When CdHg₄SeTe₄ [#160] (+3% equibiaxial strain in (11-20)) is calculated with Stillinger-Weber (force field), the strain energy is 12.36 meV atom⁻¹ and the mean biaxial stress (tension positive) is 1.988 GPa.